Y₅Ge₄ (space group R3, no. 146)
functional: DFT (r2SCAN)
K0: 70 GPa